DFT results

Q: What does HISS give for Si_Ga-H complex near the a-HfO2/a-InGa3Zn2O8 interface (a-InGa3Zn2O8 side of interface 1, d = 3.0 Å) (remark: one site in one model; not checked against measurements)?
A: The binding energy of H relative to a free H atom (positive if bound), Fermi level at the VBM of amorphous InGa3Zn2O8 is 6.39 eV, the Eb(H) at EF = midgap of a-InGa3Zn2O8 (vs. free H atom, Eb > 0 means bound) is 4.48 eV and the hydrogen binding energy (positive when bound, relative to the free atom) for EF at the bottom of the conduction band of amorphous InGa3Zn2O8 is 2.57 eV.

Task: estimate the HISS result for Si_Ga-H complex near the a-Al2O3/a-InGaZnO4 interface (a-InGaZnO4 side of interface 1, d = 2.1 Å) (remark: one site in one model; not checked against measurements).
Answer: binding energy of H relative to a free H atom (positive if bound), Fermi level at the VBM of amorphous InGaZnO4 6.72 eV, Eb(H) at EF = midgap of a-InGaZnO4 (vs. free H atom, Eb > 0 means bound) 4.94 eV and hydrogen binding energy (positive when bound, relative to the free atom) for EF at the bottom of the conduction band of amorphous InGaZnO4 3.17 eV

Q: What does HSE give for Ge on Ga's site with added H near the interface of amorphous SiO2 on amorphous InGaZnO4 (2.5 Å into the amorphous InGaZnO4 from interface 1) (remark: one site in one model; not checked against measurements)?
A: The binding energy of H relative to a free H atom (positive if bound), Fermi level at the VBM of amorphous InGaZnO4 is 5.19 eV, the Eb(H) at EF = midgap of a-InGaZnO4 (vs. free H atom, Eb > 0 means bound) is 3.88 eV and the hydrogen binding energy (positive when bound, relative to the free atom) for EF at the bottom of the conduction band of amorphous InGaZnO4 is 2.57 eV.

Task: estimate the HSE result for Ge on In's site with added H near the interface of amorphous HfO2 on amorphous In2O3 (3.1 Å into the amorphous In2O3 from interface 1) (remark: one site in one model; includes a wider rearrangement of the stack; not checked against measurements).
Answer: binding energy of H relative to a free H atom (positive if bound), Fermi level at the VBM of amorphous In2O3 5.55 eV, Eb(H) at EF = midgap of a-In2O3 (vs. free H atom, Eb > 0 means bound) 4.53 eV and hydrogen binding energy (positive when bound, relative to the free atom) for EF at the bottom of the conduction band of amorphous In2O3 3.50 eV

Q: What does HISS give for an O vacancy with one extra H atom near the interface between (001)-oriented bixbyite In2O3 and an amorphous Al2O3 overlayer (a-Al2O3 side of interface 1, d = 0.1 Å) (remark: one site in one model; includes a wider rearrangement of the stack; the passivant doesn't stay bonded at the defect; not checked against measurements)?
A: The binding energy of H relative to a free H atom (positive if bound), charge state +1 before and after binding is 3.39 eV and the hydrogen binding energy referenced to the isolated atom in the n-type limit (Fermi energy at the CBM of bixbyite In2O3, positive if favorable) is 2.83 eV.

Task: estimate the HISS result for W on In's site with added H near the interface of amorphous Al2O3 on amorphous In3GaZn2O8 (0.3 Å into the amorphous In3GaZn2O8 from interface 1) (remark: one site in one model; not checked against measurements).
Answer: binding energy of H relative to a free H atom (positive if bound), charge state +3 before and after binding 1.92 eV, binding energy of H relative to a free H atom (positive if bound), charge state +2 before and after binding 2.29 eV, binding energy of H relative to a free H atom (positive if bound), Fermi level at the VBM of amorphous In3GaZn2O8 4.74 eV, Eb(H) at EF = midgap of a-In3GaZn2O8 (vs. free H atom, Eb > 0 means bound) 3.14 eV and hydrogen binding energy (positive when bound, relative to the free atom) for EF at the bottom of the conduction band of amorphous In3GaZn2O8 2.12 eV

Task: estimate the HSE result for W on In's site with added H near the interface of amorphous HfO2 on amorphous In3GaZn2O8 (3.0 Å into the amorphous In3GaZn2O8 from interface 1) (remark: one site in one model; not checked against measurements).
Answer: binding energy of H relative to a free H atom (positive if bound), charge state +2 before and after binding 1.91 eV